Calculated properties

We ran r²SCAN on C incorporated on the Si sublattice (C_Si) in alpha-quartz silicon(IV) oxide [P3_221, no. 154] (charge state 0, C2 symmetry) and found that its mean distance from C to 4 O neighbours (for the defect's C) is 1.391 Å and its net spin moment is 0 μB.